First-principles data

Compound; Symmetry; Method; Remark; E_form [eV atom⁻¹]
GaAl3B2N6; No. 1; MS2; doubtful: it includes the strain energy of another functional's geometry; -1.16
AlTi4C2Sb; No. 187; DFT (PBE); doubtful: it includes the strain energy of another functional's geometry; -0.71
Ta3Nb2C5; R-3m; PET-OMat-S (machine-learned potential); -; -0.59
TaBiPb2O6; No. 38; DFT-LDA; -; -1.90
In3PAs2; No. 44; TPSS; -; -0.20
NbTaAg2S6; No. 26; MACE-MPA-0 (machine-learned potential); -; -0.62
ZrPb2SiO6; No. 99; DFT (PBEsol); -; -2.24
NiHg3F8; No. 63; PBE+U; -; -1.84